At the HSE06 level, a hafnium–vacancy defect pair (HfAl–VAl) in wurtzite AlN (space group P63mc, hexagonal) (charge -1, spin 1/2, about C1 symmetry, nucleus: Hf with 5 N at 1.93 to 2.54 Å, part of the defect, 4.3 Å from the atom with the most spin) shows a Voronoi atomic spin population ρ of 0.001 electrons and a d-projected spin magnetization within the atom's PAW sphere of 0.001 electrons.
At the HSE06 level, a nitrogen–yttrium defect pair (NO–YZr) in monoclinic ZrO2 (space group P21/c, monoclinic) (charge +1, spin 1/2, on the O site with 3 Zr at a mean 2.09 Å, about C1 symmetry, nucleus: Y with 6 O at 2.17 to 2.32 Å and 1 N at 3.02 Å, part of the defect, 3.02 Å from the atom with the most spin) shows a Voronoi atomic spin population ρ of 0.000 electrons and a d-projected spin magnetization within the atom's PAW sphere of -0.001 electrons.
At the DD-PBE0 on HSE06 geometries level, Ba on Hf's site next to W on Hf's site in monoclinic HfO2 (space group P21/c) (charge +1, spin 1/2, about C1 symmetry, nucleus: W with 7 O at 1.79 to 2.25 Å, part of the defect, 4.68 Å from the atom with the most spin) (remark: a lower, rearranged state exists) shows a Voronoi atomic spin population ρ of 0.000 electrons.
According to PBEsol on HSE06 geometries, Bi on Si's site next to Se on Si's site in diamond cubic Si (space group Fd-3m) (charge 0, spin 1/2, about C3v symmetry, nucleus: Si with 4 Si at 2.36 to 2.37 Å, 5.81 Å from the atom with the most spin, mean of 6 alike) (remark: probably depends on the cell's size) has a Voronoi atomic spin population ρ of 0.007 electrons.
According to PBEsol on HSE06 geometries, a tungsten–hydrogen defect pair (W_{Hf}–H_{i}) in HfZrO4 (space group Pc, monoclinic) (polar orthorhombic phase, Hf and Zr in alternate (001) planes, charge -2, spin 1/2, about C1 symmetry, nucleus: Zr with 7 O at 2.05 to 2.22 Å, 3.44 Å from the atom with the most spin) has a Voronoi atomic spin population ρ of 0.008 electrons.
According to r2SCAN on HSE06 geometries, a magnesium–titanium defect pair (MgSi–TiSi) in 4H-SiC (4H polytype, charge 0, spin 1, on the quasi-cubic site of Si and the quasi-cubic site of Si, about C1 symmetry, nucleus: C with 3 Si at 1.84 to 1.87 Å and 1 Mg at 2.14 Å, 3.5 Å from the atom with the most spin) (remark: the ground state is unsure) has a Voronoi atomic spin population ρ of 0.413 electrons.
At the HSE06 level, a germanium–silicon defect pair (GeLa–SiLa) in hexagonal La2O3 (space group P-3m1, trigonal) (charge -1, spin 1/2, about C1 symmetry, nucleus: La with 7 O at 2.39 to 2.88 Å, 3.48 Å from the atom with the most spin) (remark: this charge is never the stable one) shows a Voronoi atomic spin population ρ of 0.079 electrons, a s contribution to the site's PAW-sphere spin magnetisation of 0.002 electrons, an integrated p spin density inside the atomic PAW sphere of 0.006 electrons, a d-projected spin magnetization within the atom's PAW sphere of 0.025 electrons and a f-electron spin density integrated over the atomic PAW sphere of 0.007 electrons.
At the DD-PBE0 on HSE06 geometries level, Co on Sn's site in rutile SnO2 (space group P42/mnm) (charge +1, spin 1, about C2v symmetry, nucleus: Sn with 6 O at 2.03 to 2.28 Å, 3.92 Å from the atom with the most spin, mean of 2 alike) (remark: the ground state is unsure) shows a Voronoi atomic spin population ρ of -0.005 electrons.
According to PBEsol on HSE06 geometries, a silicon–vacancy defect pair (SiGa–VP) in zinc-blende GaP (space group F-43m, cubic) (charge +1, spin 1/2, about Cs symmetry, nucleus: P with 1 Si at 2.29 Å and 3 Ga at 2.39 Å, 2.29 Å from the atom with the most spin) (remark: this charge is never the stable one) has a Voronoi atomic spin population ρ of 0.041 electrons.
According to r2SCAN on HSE06 geometries, a magnesium–phosphorus defect pair (MgSi–PSi) in β-Si3N4 (charge +1, spin 1, about C1 symmetry, nucleus: Si with 4 N at 1.72 to 1.74 Å, 1.74 Å from the atom with the most spin) has a Voronoi atomic spin population ρ of -0.002 electrons.
At the PBEsol on HSE06 geometries level, a gallium–nitrogen defect pair (GaAs–NAs) in zinc-blende GaAs (charge -1, spin 1/2, about C1 symmetry, nucleus: Ga with 4 Ga at 2.38 to 2.50 Å, part of the defect and with the most spin) shows a Voronoi atomic spin population ρ of 0.196 electrons.
According to HSE06, Bi on Y's site in cubic Y2O3 (space group Ia-3) (charge -3, spin 1/2, on the Y site with 6 O at a mean 2.28 Å, about C1 symmetry, nucleus: Y with 6 O at 2.13 to 2.48 Å, 3.28 Å from the atom with the most spin) (remark: this charge is never the stable one) has a Voronoi atomic spin population ρ of 0.083 electrons, a s contribution to the site's PAW-sphere spin magnetisation of 0.003 electrons, an integrated p spin density inside the atomic PAW sphere of 0.015 electrons, a d-projected spin magnetization within the atom's PAW sphere of 0.042 electrons and a f-electron spin density integrated over the atomic PAW sphere of 0.004 electrons.